Computed values

orthorhombic HfTaTi2Ge4Si4 in C222, no. 21 / DFT (PBE) / bulk modulus K: 132 GPa
monoclinic ordered Cs2Sn0.5Ge0.5I0.5Cl5.5 in Cm, no. 8 / PET-OMAD-S (machine-learned potential) / bulk modulus K: 11 GPa
orthorhombic ordered CdZnSn0.5Ge0.5O4 in Pmm2, no. 25 / DFT (PBEsol) / bulk modulus K: 149 GPa
Cs3AgCl4 in Pm-3m / DFT (PBEsol) / bulk modulus K: 18 GPa
tetragonal Ag2CuNiIn8 in P422, no. 89 / SevenNet-l3i5 (machine-learned potential) / bulk modulus K: 57 GPa
monoclinic IrPtSi2 in P21/m, no. 11 / PET-OMat-S (machine-learned potential) / bulk modulus K: 197 GPa
rhombohedral ordered In0.5AlGa0.5O3 in R3, no. 146 / SevenNet-l3i5 (machine-learned potential) / bulk modulus K: 193 GPa
cubic Co4Al3Fe in Im-3m, no. 229 / PET-OMat-S (machine-learned potential) / bulk modulus K: 176 GPa
zinc-blende BSb / DFT (LDA) / bulk modulus K: 109 GPa
MgSnGeO5 in Amm2 / rigid-ion Morse (force field) / bulk modulus K: 172 GPa
orthorhombic Rb2CdI3Cl in Immm, no. 71 / PET-MAD-S 1.6 (machine-learned potential) / bulk modulus K: 16 GPa
Cd3Mg5S5Se3 in Cm / PET-MAD-S 1.6 (machine-learned potential) / bulk modulus K: 55 GPa
Pt / SevenNet-0 (machine-learned potential) / bulk modulus K: 251 GPa; vs measured: bulk modulus 278.3 GPa (300 K)
RuNiSi2 in P4/mmm / DFT (PBEsol) / bulk modulus K: 239 GPa
ThSc in P4/mmm / DFT (PBEsol) / bulk modulus K: 58 GPa
orthorhombic ordered Ga0.5Al0.5Sb0.5As0.5 in I212121, no. 24 / PET-OMAD-S (machine-learned potential) / bulk modulus K: 56 GPa
Ir4Ni3PdGe3Si5 in Pm / PET-OMat-S (machine-learned potential) / bulk modulus K: 168 GPa
monoclinic AgCuS2 in P21/c, no. 14 / PET-OMat-S (machine-learned potential) (remark: doubtful: it relaxed to a cell whose proportions differ from the given one's by over 8%) / bulk modulus K: 40 GPa
orthorhombic ordered Al0.25In0.75P0.5As0.25Sb0.25 in Pmm2, no. 25 / PET-MAD-S 1.6+D3(BJ) (machine-learned potential) / bulk modulus K: 61 GPa
BiSbSeTe2 in R3m / PET-OMAD-S+D3(BJ) (machine-learned potential) / bulk modulus K: 46 GPa
orthorhombic ordered Na0.5Li0.5AlO2 in C2221, no. 20 / DFT (PBEsol) / bulk modulus K: 87 GPa
monoclinic In4Ga2Se5S in Cm, no. 8 / PET-MAD-S 1.6+D3(BJ) (machine-learned potential) / bulk modulus K: 31 GPa
orthorhombic Ru3Rh in Pmmn, no. 59 / SevenNet-l3i5 (machine-learned potential) / bulk modulus K: 285 GPa
orthorhombic ordered Ta0.5Nb0.5N in Cmc21, no. 36 / DFT (PBEsol) / bulk modulus K: 350 GPa